First-principles data

[SevenNet-0+D3(BJ) (machine-learned potential)] tsumoite (BiTe), neutral bismuth vacancy (VBi) (site 3 of 3), 36-atom cell, Bi-rich: formation energy E_f = 1.32 eV
[DFT-PBEsol] Ge3Si3N8 (space group P-6), neutral N vacancy (next to 1 Ge and 2 Si), 28-atom cell, from the pure elements (remark: doubtful): formation energy E_f = 4.34 eV
[DFT-PBE] RbZn4As3 (space group P4/mmm, tetragonal), neutral zinc vacancy (VZn), 32-atom cell, from the pure elements (remark: doubtful): formation energy E_f = 0.89 eV
[DFT-PBE] ordered Hf0.25Ti0.75N (space group Pmmm, orthorhombic), neutral nitrogen vacancy (VN) (site 2 of 3), 32-atom cell, from the pure elements (remark: doubtful: it includes the strain energy of another functional's geometry): formation energy E_f = 2.87 eV